Computed values

formula; symmetry; case; theory; remark; result
orthorhombic ZrTi2O; Cmmm, No. 65; r2SCAN structure, axes c < a < b; DFT (r2SCAN); -; mean Fermi velocity 3.96 ×10⁵ m/s
the aqueous equilibrium [Au(H2O)4]³⁺ + CH2N5⁻ ⇌ [Au(CH3N5)(OH)(H2O)2]²⁺ + H2O; -; ligand, in any protonation state: 5-aminotetrazolate; ωB97M-V/SMD//B3LYP-D4 with 12 explicit outer waters plus a DLPNO-CCSD(T) correction found without them; "the same calculation in ωB97M-V/SMD missed its lab check; the method's mean absolute error on like measurements is 2.3 log units"; log10 of the binding constant at 25 °C 19.3
baddeleyite (ZrO2); -; Ni interstitial defect, with the pure elements as reservoirs; r2SCAN with HSE06 band edges; "a lower state may be missing; not checked against measurements"; "formation energy with Fermi level in mid gap 1.37 eV; most stable charge with Fermi level in mid gap 2 e"
bare Co(0001) surface; -; reaction MoF6 → MoF5* + F* (dissociative adsorption), 0.84 nm² cell; RPBE//r2SCAN+rVV10; "r2SCAN+rVV10 missed its lab check on barriers; a higher saddle may lie on the way; the saddle covers only a later part of the step"; "activation barrier (from the start of the path) -0.11 eV; transition-state energy (relative to the separated reactants) 0.56 eV; reverse barrier 0.25 eV; overall barrier (largest rise from any state to a later one) 0.96 eV"